PW6B95-D3(BJ)//ωB97X-D3(BJ) gives the product complex of the gas-phase ligand exchange AlF3 + AlCl3 → AlClF2 + AlCl2F (singlet) (remark: not checked against measurements) an enthalpy at 298 K with respect to the infinitely separated reactants of -193.8 kJ mol⁻¹. r2SCAN-D4//ωB97X-D3(BJ) gives the product complex of the gas-phase abstraction MoH2Cp2 + O → MoHCp2 + OH (triplet) (remark: not checked against measurements) an enthalpy at 298 K with respect to the infinitely separated reactants of -375.4 kJ mol⁻¹. ωB97M-V//ωB97X-D3(BJ) predicts that the pre-reaction complex for the gas-phase reaction MoO2Br2 + C6H5OH → MoO(OC6H5)(OH)Br2 (singlet; second reactant: a molecular model of a phenolic hydroxyl; surface modeled: an oxidised carbon mask, or a resist) (remark: not checked against measurements) has an enthalpy at 298 K with respect to the infinitely separated reactants of -30.6 kJ mol⁻¹. PW6B95-D3(BJ)//ωB97X-D3(BJ) predicts that the product complex of the gas-phase reaction MoF6 + Si(OH)(NH2)3 → Mo(OSi(NH2)3)F5 + HF (singlet; second reactant: a molecular model of a silanol on nitride; surface modeled: silicon nitride) (remark: not checked against measurements) has an enthalpy at 298 K with respect to the infinitely separated reactants of -83.5 kJ mol⁻¹. ωB97M-V//ωB97X-D3(BJ) gives an intermediate of the gas-phase ligand exchange Ti(N(CH3)2)4 + SiH2Cl2 → Ti(N(CH3)2)3Cl + SiH2ClN(CH3)2 (singlet, with both the old and the new bonds, off the path) (remark: not checked against measurements) an enthalpy at 298 K with respect to the infinitely separated reactants of -26.8 kJ mol⁻¹. r2SCAN-D4//ωB97X-D3(BJ) predicts that the product complex of the gas-phase silylation NbF5 + SiHCl3 → Nb(SiCl3)F4 + HF (singlet) (remark: not checked against measurements) has an enthalpy at 298 K with respect to the infinitely separated reactants of 124.7 kJ mol⁻¹. ωB97M-V//ωB97X-D3(BJ) gives the initial complex formed between Mo(CO)5 and HI in the gas phase before the oxidative-addition step that yields MoHI(CO)5 (singlet) (remark: not checked against measurements) an enthalpy at 298 K with respect to the infinitely separated reactants of -69.9 kJ mol⁻¹. PBE0-D3(BJ)//ωB97X-D3(BJ) gives the entrance-channel complex of the gas-phase BCl3 + N2H4 → BCl2NHNH2 + HCl protolysis (singlet) (remark: not checked against measurements) an enthalpy at 298 K with respect to the infinitely separated reactants of -131.0 kJ mol⁻¹. PBE0-D3(BJ)//ωB97X-D3(BJ) gives the reactant complex of the gas-phase oxidative addition Rh(acac)(CO) + H2O → RhH(acac)(OH)(CO) (singlet; acac: acetylacetonate) (remark: not checked against measurements) an enthalpy at 298 K with respect to the infinitely separated reactants of -97.5 kJ mol⁻¹. r2SCAN-D4//ωB97X-D3(BJ) gives the post-reaction complex of the silylation ZrF4 + Si2H6 → Zr(SiH3)F3 + SiH3F in the gas phase (singlet) (remark: not checked against measurements) an enthalpy at 298 K with respect to the infinitely separated reactants of 67.3 kJ mol⁻¹. ωB97M-V//ωB97X-D3(BJ) predicts that the reactant complex of the gas-phase protolysis Al(CH3)2Cl + HN(CH3)2 → Al(N(CH3)2)(CH3)2 + HCl (singlet) (remark: not checked against measurements) has an enthalpy at 298 K with respect to the infinitely separated reactants of -134.8 kJ mol⁻¹. PW6B95-D3(BJ)//ωB97X-D3(BJ) gives the product complex of the gas-phase protolysis Rh(CH2CHCH2)3 + HN(CH3)2 → Rh(CH2CHCH2)2(N(CH3)2) + CH3CHCH2 (singlet) (remark: not checked against measurements) an enthalpy at 298 K with respect to the infinitely separated reactants of 45.3 kJ mol⁻¹. PBE0-D3(BJ)//ωB97X-D3(BJ) gives the entrance-channel complex of the gas-phase HfCl4 + CH3OH → Hf(CH3O)Cl3 + HCl protolysis (singlet) (remark: not checked against measurements) an enthalpy at 298 K with respect to the infinitely separated reactants of -75.5 kJ mol⁻¹. PW6B95-D3(BJ)//ωB97X-D3(BJ) predicts that the product complex of the gas-phase protolysis Cu(dmap)2 + HCl → Cu(dmap)Cl + Hdmap (doublet; Hdmap: 1-dimethylamino-2-propanol, dmap: 1-dimethylamino-2-propoxide) (remark: not checked against measurements) has an enthalpy at 298 K with respect to the infinitely separated reactants of -120.3 kJ mol⁻¹. PW6B95-D3(BJ)//ωB97X-D3(BJ) predicts that the post-reactive complex for RhCl3 + AlI3 → RhCl2I + AlClI2 (ligand exchange, gas phase) (singlet) (remark: not checked against measurements; a ground state's spin is unsure) has an enthalpy at 298 K with respect to the infinitely separated reactants of -281.4 kJ mol⁻¹. r2SCAN-D4//ωB97X-D3(BJ) gives the pre-reactive complex for the silylation reaction GaF3 + Si2H6 → Ga(SiH3)F2 + SiH3F in the gas phase (singlet) (remark: not checked against measurements) an enthalpy at 298 K with respect to the infinitely separated reactants of -45.0 kJ mol⁻¹. PBE0-D3(BJ)//ωB97X-D3(BJ) predicts that the exit-channel complex of the gas-phase GaF3 + H → GaF2 + HF abstraction (doublet) (remark: not checked against measurements) has an enthalpy at 298 K with respect to the infinitely separated reactants of -93.2 kJ mol⁻¹. PW6B95-D3(BJ)//ωB97X-D3(BJ) predicts that the reactant complex of the gas-phase abstraction Rh(acac)3 + OH → Rh(CH3C(O)CHC(CH2)O)(acac)2 + H2O (doublet; acac: acetylacetonate) (remark: not checked against measurements) has an enthalpy at 298 K with respect to the infinitely separated reactants of -45.0 kJ mol⁻¹. ωB97M-V//ωB97X-D3(BJ) gives the product complex of the gas-phase ligand exchange Pt(MeCp)(CH3)3 + AlI3 → Pt(MeCp)(CH3)2I + Al(CH3)I2 (singlet) (remark: not checked against measurements) an enthalpy at 298 K with respect to the infinitely separated reactants of -90.1 kJ mol⁻¹. PBE0-D3(BJ)//ωB97X-D3(BJ) predicts that the RhCl(CO)2···HN(CH3)2 reactant complex on the gas-phase protonolysis pathway to Rh(N(CH3)2)(CO)2 + HCl (singlet) (remark: not checked against measurements) has an enthalpy at 298 K with respect to the infinitely separated reactants of -169.1 kJ mol⁻¹. PBE0-D3(BJ)//ωB97X-D3(BJ) predicts that the product complex of the gas-phase protolysis Ti(N(CH3)2)4 + CH3OH → Ti(N(CH3)2)3(CH3O) + HN(CH3)2 (singlet) (remark: not checked against measurements) has an enthalpy at 298 K with respect to the infinitely separated reactants of -93.4 kJ mol⁻¹. ωB97M-V//ωB97X-D3(BJ) gives a reaction intermediate of ScBr3 + AlCl3 → ScBr2Cl + AlBrCl2 (ligand exchange, gas phase) (singlet, with both the old and the new bonds) (remark: not checked against measurements) an enthalpy at 298 K with respect to the infinitely separated reactants of -156.9 kJ mol⁻¹. r2SCAN-D4//ωB97X-D3(BJ) predicts that the reactant complex of the gas-phase protolysis SiH2Cl2 + N2H4 → SiHCl2NHNH2 + H2 (singlet) (remark: not checked against measurements) has an enthalpy at 298 K with respect to the infinitely separated reactants of -27.6 kJ mol⁻¹. PW6B95-D3(BJ)//ωB97X-D3(BJ) predicts that the reactant complex of the gas-phase oxygen transfer Co(CO)2(NO) + N2O → CoO(CO)2(NO) + N2 (singlet) (remark: not checked against measurements; spin-contaminated) has an enthalpy at 298 K with respect to the infinitely separated reactants of -41.7 kJ mol⁻¹.